Computed values

Within HSE06 + SOC, Al0.25Ga0.75As/In0.4375Al0.125Ga0.4375P on GaAs(001) is found to have a conduction band offset (In0.4375Al0.125Ga0.4375P relative to Al0.25Ga0.75As) of 0.110 eV, a valence band offset (Al0.25Ga0.75As relative to In0.4375Al0.125Ga0.4375P) of 0.396 eV, a calculated Eg(Al0.25Ga0.75As) of 1.62 eV and a calculated Eg(In0.4375Al0.125Ga0.4375P) of 2.13 eV.
Within r²SCAN+rVV10, the β-gallia-type Ga2O3 (010)/Cu (111) interface is found to have an interfacial spacing d of 1.89 angstrom.
In(101) on LiF(001) (rock salt structure) was studied in r²SCAN+rVV10 with HSE06 band edges, where its n-type SBH equals 5.89 eV.
BaPbO3 (001) grown on BaZrO3 (110) was studied in r²SCAN+rVV10 with HSE06 band edges, where its valence band offset (BaPbO3 relative to BaZrO3) equals 0.238 eV and its conduction band offset (BaPbO3 relative to BaZrO3) equals -3.92 eV.
Within r²SCAN+rVV10, a film of CrB (021) on MgCu2 (111) is found to have a separation work of 4.69 J m-2, a shortest film–substrate distance of 2.02 angstrom and a work function of CrB minus that of MgCu2 of 0.840 eV.
Within r²SCAN+rVV10, the La2O3 (0001)/Zn (0001) interface is found to have an interfacial spacing d of 2.53 angstrom.
Within r²SCAN+rVV10, a film of MgO2H2 (0001) on SrF2 (111) is found to have a separation work of 0.383 J m-2, a shortest film–substrate distance of 1.68 angstrom and an interface dipole barrier of -0.661 eV.
Within r²SCAN+rVV10, SrMg5Si2 [Immm] (partner: sapphire(0001), face: (0 0 1)) is found to have a r2SCAN+rVV10 work of adhesion Wad with α-Al₂O₃(0001) of 1.74 J m-2 and a r2SCAN+rVV10 ratio of work of adhesion on sapphire(0001) to work of cohesion of 0.99.